Calculated properties

Compound & Space group & Case & Theory & Remark & Result \\
\hline
trizinc diantimonide & P$\bar{3}$m1 & - & WC & - & D(E) averaged from about 0.2 eV below to about 0.2 eV above E$_F$ 0.317 states/eV per atom \\
LaMg$_2$As$_2$ & P$\bar{3}$m1 & - & DFT (PBEsol) & - & D(E) averaged from about 0.2 eV below to about 0.2 eV above E$_F$ 0.375 states/eV per atom \\
CuNi$_2$Al$_4$Co & P4mm & - & PET-OMat-S (machine-learned potential) & - & C44 114.4 GPa; Poisson's ratio (Voigt–Reuss–Hill average) 0.295; longitudinal sound velocity v$_l$ (polycrystalline) 6.384 km/s; transverse elastic wave velocity in the polycrystal 3.440 km/s; Debye temperature from elastic constants 496.4 K \\
TaMgO$_2$ & C2/m & - & DFT (PBEsol) & doubtful: it relaxed to a cell whose proportions differ from the given one's by over 8% & ΔH$_f$ -2.16 eV atom⁻¹ \\
In$_2$O$_6$BrCl & R3m & - & mTASK & - & directionally averaged hole effective mass (harmonic mean) 3.148 m_e \\
Ir$_4$MnV$_3$ & Cmmm & - & r2SCAN meta-GGA & doubtful & ΔH$_f$ -0.56 eV atom⁻¹ \\
orthorhombic Al$_6$Mn & - & -2.25% uniaxial strain along [001] & DFT (PBEsol) & - & D(E) averaged from about 0.4 eV below to about 0.4 eV above E$_F$ 0.347 states/eV per atom; energy difference ΔE with respect to the unstrained lattice 3.557 meV atom⁻¹; σ (uniaxial, tension positive) -3.400 GPa \\
P4SO6 & P21/c & at 2 GPa & rVV10 & - & directionally averaged hole effective mass (harmonic mean) 0.758 m_e \\
Li$_2$TeS$_4$ & I$\bar{4}$2m & - & vdW-DF2 & - & average volume per atom 26.4 Å³ per atom \\
C$_6$Cl$_4$S$_4$ & P2$_1$/c & - & HSE06+D3(BJ) & without LO-TO splitting & highest Γ-point phonon frequency 1649 1/cm \\
AgYSe$_2$ & C2/m & -3% biaxial strain in the (100) plane & PET-MAD-S 1.6 (machine-learned potential) & - & energy difference ΔE with respect to the unstrained lattice 13.21 meV atom⁻¹; direction-averaged in-plane stress σ$_{ip}$ (positive for tension) -2.753 GPa \\
BaNiO3 & P63mc & +1.5% biaxial strain in the (0001) plane & DFT (PBEsol) & - & energy difference ΔE with respect to the unstrained lattice 3.508 meV atom⁻¹; direction-averaged in-plane stress σ$_{ip}$ (positive for tension) 3.053 GPa \\
GaK$_3$P$_2$ & C2/c & - & r2SCAN meta-GGA & - & calculated density 1.874 g/cm3; average nearest-neighbor distance ⟨d$_{NN}$⟩ 2.721 Å; lattice parameter a 13.25 Å; b 8.760 Å; length of lattice vector c 7.921 Å; cell angle beta (conventional cell) 106.3 degrees \\
InHf$_4$C$_3$ & P6$_3$/mmc & - & r2SCAN meta-GGA & - & D(E) averaged from about 0.4 eV below to about 0.4 eV above E$_F$ 0.199 states/eV per atom \\
BiAlS & Cmc2$_1$ & -3% biaxial strain in the (001) plane, other dimensions held & r2SCAN meta-GGA & doubtful & energy difference ΔE with respect to the unstrained lattice 16.66 meV atom⁻¹ \\
Rh$_3$Ti & Pm$\bar{3}$m & +3.6% biaxial strain in the (110) plane, other dimensions held & r2SCAN meta-GGA & - & average electron speed at the Fermi level 3.836 10⁵ m/s; energy difference ΔE with respect to the unstrained lattice 59.63 meV atom⁻¹; direction-averaged in-plane stress σ$_{ip}$ (positive for tension) 17.82 GPa \\